## LiMn3O6 (space group C2/m)
DFT (r2SCAN) results
largest local moment: 3.25 Bohr magnetons
magnetisation μ_0M: 0.00 T
lowest energy among non-FM spin configurations, referenced to FM: -28 meV per magnetic atom

## ZnInGaO4 (space group P2_1/m), temperature: 300
DFT (r2SCAN) results
lattice thermal conductivity along the most conductive direction at room temperature (BTE, r2SCAN): 12.45 W m⁻¹ K⁻¹
lattice contribution to the thermal conductivity at room temperature (directional average, single isotope per element, r2SCAN + BTE): 9.85 W m⁻¹ K⁻¹
four-phonon contribution to the total scattering rate of heat-carrying phonons at room temperature (BTE, r2SCAN): 16.5 %
r2SCAN BTE mean free path Λ_50 at 50% thermal conductivity accumulation at room temperature: 75.0 nm
phononic thermal conductivity κ_ph parallel to the crystallographic a axis at room temperature from the BTE at the r2SCAN level: 9.27 W m⁻¹ K⁻¹
lattice thermal cond. κ_latt ∥ b (T = 300 K, r2SCAN, Boltzmann eq.): 12.45 W m⁻¹ K⁻¹

## AgTaWO6 (space group R3)
r²SCAN+rVV10 results
density ρ: 8.24 g/cm3
formation energy with respect to competing phases: 28 meV atom⁻¹
cohesive energy (E_coh): 6.39 eV/atom

## BaLa3Te4 (space group R-3m)
r²SCAN+rVV10 results
principal plasma energy ratio ħω_p,mid/ħω_p,max: 1
solar absorptance of a flat surface: 59 %
−Re(ε)/Im(ε) at a wavelength of 300 nm: 0.00

## Zr2GeTe (space group R3m)
DFT (r2SCAN) results
mean atomic volume: 22.7 Å³ per atom

## Er2Fe3Al (space group R-3m)
DFT (r2SCAN) results
density ρ: 8.68 g/cm3
formation energy with respect to competing phases: 22 meV atom⁻¹
Fermi-level density of states: 0.69 per eV per atom

## BaSrZn (space group P4/nmm)
vdW-DF-cx results
mean atomic volume: 37.7 Å³ per atom

## defect chalcopyrite ZnAl2Se4 (101) surface
r²SCAN+rVV10 results
remark: may be polar
surface energy: 0.66 J m-2